DFT results

MACE-MPA-0+D3(BJ) (machine-learned potential) predicts that Mg2STe (#156) ((11-20) in-plane biaxial strain of +2%, no out-of-plane cell relaxation) (remark: without LO-TO splitting) has a highest optical phonon frequency at Γ of 319 1/cm.